First-principles data

At the r²SCAN level, the (101) facet of ditantalum silicide [I4/mcm, no. 140] (9.8 Å thin film) shows a near-Fermi-level density of states (DOS, window half-width ≈ 0.2 eV) of 0.757 states/eV per atom.

At the r2SCAN+rVV10 level, the (100) facet of FeB-type hafnium monosilicide (13.8 Å thin film) shows a near-Fermi-level density of states (DOS, window half-width ≈ 0.2 eV) of 0.426 states/eV per atom.

At the WC level, the (10-10) facet of CoRh [P6$_{3}$/mmc, no. 194] (4.5 Å thin film) shows a near-Fermi-level density of states (DOS, window half-width ≈ 0.2 eV) of 1.319 states/eV per atom, a spin polarisation in the vicinity of the Fermi level of -29.62 % and a largest on-site spin moment of 1.888 μB.

At the vdW-DF-cx level, Hf$_{5}$CN$_{4}$ [I4/m, no. 87] shows a near-Fermi-level density of states (DOS, window half-width ≈ 0.2 eV) of 0.267 states/eV per atom.

At the GGA-PBEsol level, the (001) facet of C49 titanium disilicide [Cmcm, no. 63] (5.3 Å thin film) shows a near-Fermi-level density of states (DOS, window half-width ≈ 0.2 eV) of 0.512 states/eV per atom.

At the GGA-PBE level, the (010) surface of MnP-type CrP [Pnma] (7.5 Å film) (remark: doubtful) shows a near-Fermi-level density of states (DOS, window half-width ≈ 0.2 eV) of 1.037 states/eV per atom.

According to revPBE, TaW2 [P-3m1] has a near-Fermi-level density of states (DOS, window half-width ≈ 0.2 eV) of 0.454 states/eV per atom.

According to LDA, the (110) facet of L10 PtNi (5.7 Å thin film) has a near-Fermi-level density of states (DOS, window half-width ≈ 0.2 eV) of 1.904 states/eV per atom, a spin polarisation in the vicinity of the Fermi level of -30.21 % and a largest on-site spin moment of 0.709 μB.

According to r²SCAN, the (100) surface of Fe2Ni [C2/m] (18.4 Å film) has a near-Fermi-level density of states (DOS, window half-width ≈ 0.2 eV) of 0.681 states/eV per atom, a spin polarisation in the vicinity of the Fermi level of -60.55 % and a largest on-site spin moment of 3.040 μB.

At the GGA-PBEsol level, a film with its surfaces parallel to the (100) planes of Mo$_{3}$W$_{2}$ (~13 Å thick ({211} of the parent cubic lattice), outermost Mo replaced by Nb) shows a near-Fermi-level density of states (DOS, window half-width ≈ 0.2 eV) of 0.719 states/eV per atom.

According to r²SCAN, the (110) facet of Rb$_{3}$Cs [Fm-3m, no. 225] (16.0 Å thin film) has a near-Fermi-level density of states (DOS, window half-width ≈ 0.2 eV) of 0.898 states/eV per atom.

At the r2SCAN+D3(BJ) level, a nanosheet of vanadium disulfide [P-3m1, no. 164] (2L) shows a near-Fermi-level density of states (DOS, window half-width ≈ 0.2 eV) of 0.738 states/eV per atom.

At the LDA level, the (010) facet of TiZrSi$_{4}$ [Amm2, no. 38] (5.4 Å thin film) shows a near-Fermi-level density of states (DOS, window half-width ≈ 0.2 eV) of 0.803 states/eV per atom.

At the GGA-PBE level, the (010) surface of TaNbAl6 [C2/m] (3.8 Å film) shows a near-Fermi-level density of states (DOS, window half-width ≈ 0.2 eV) of 0.986 states/eV per atom.

According to LDA, the (110) surface of VWSi4 [C2/m] (8.8 Å film) has a near-Fermi-level density of states (DOS, window half-width ≈ 0.2 eV) of 0.585 states/eV per atom.

According to GGA-PBEsol, the (100) facet of Fe$_{5}$Mn [C2/m, no. 12] (13.6 Å thin film) has a near-Fermi-level density of states (DOS, window half-width ≈ 0.2 eV) of 1.138 states/eV per atom, a spin polarisation in the vicinity of the Fermi level of 38.36 % and a largest on-site spin moment of 2.442 μB.